Simulation summary

Formula	Space group	System	Theory	Remark	Base-10 logarithm of the manganese tracer diffusivity D* (or its upper bound) at 1400 K and 4% vacancies on the Mn sublattice, by MD using a universal MLIP [cm²/s]
orthorhombic Zr3NbMoMnGe3	Immm, No. 71	element: Mn, temperature: 1400, vacancies: 4	PET-OMat, by classical dynamics	an upper limit	-7.79